Calculated properties

Ni2YGe2 (space group Fmmm, No. 69) was studied in PBEsol+DMFT, where its largest long-lived d-shell local moment in the paramagnetic state equals 0.080 Bohr magnetons, its max. d-shell μ_inst equals 0.986 Bohr magnetons and its effective mass enhancement equals 1.217.
Within PBEsol+DMFT, Ti4O5 (space group I4/m) is found to have a largest long-lived d-shell local moment in the paramagnetic state of 0.158 Bohr magnetons, a max. d-shell μ_inst of 1.434 Bohr magnetons and an effective mass enhancement of 1.360.
CaNi2LiZn2 (space group P-3m1) was studied in PBEsol+DMFT, where its largest long-lived d-shell local moment in the paramagnetic state equals 0.037 Bohr magnetons, its max. d-shell μ_inst equals 0.846 Bohr magnetons and its effective mass enhancement equals 1.130.
Within PBEsol+DMFT, Mn2Mg2SeTe3 (space group P-4m2, No. 115) (remark: not the ground state) is found to have a largest long-lived d-shell local moment in the paramagnetic state of 4.835 Bohr magnetons and a max. d-shell μ_inst of 4.852 Bohr magnetons.